magnesium orthogermanate (Imma, No. 74); hybrid DFT (HSE06); calculated band gap: 4.93 eV [experimental value: Mg2GeO4 (spinel, Fd-3m): optical gap = 5.1 eV (film, spectroscopic ellipsometry)]
B1 magnesium telluride; DD-PBE0; calculated band gap: 0.96 eV [experimental value: MgTe (phase not stated): band gap = 3.5 eV (approximate)]
TiNi₂ (Cmcm, No. 63); hybrid DFT (HSE06); calculated band gap: 0.00 eV
ordered Sc₂P₀.₅As₀.₅Bi (P2/m, No. 10); BEEF-vdW; calculated band gap: 0.00 eV
ordered In₀.₅Al₀.₅S (C2/c, No. 15); HSE12; calculated band gap: 1.01 eV
SiSbH (P3m1, No. 156); DD-PBE0; calculated band gap: 1.95 eV
Li2InGaO4 (I-4); hybrid DFT (HSE06); calculated band gap: 3.94 eV
Co4Pd5 (I4/mmm); DFT-PBEsol; calculated band gap: 0.00 eV
MgLaCuAu (R3m), on the lattice of MgLaPtAu; r2SCAN+SOC; calculated band gap: 0.00 eV
MgCdSi2As4 (I-4); hybrid DFT (HSE06); calculated band gap: 1.89 eV
SrPdIrGe₂ (I4̄m2, No. 119); hybrid DFT (HSE06); calculated band gap: 0.00 eV
Sb₃InSe₂S₂Te₂ (Cm, No. 8); DFT (LDA); calculated band gap: 0.38 eV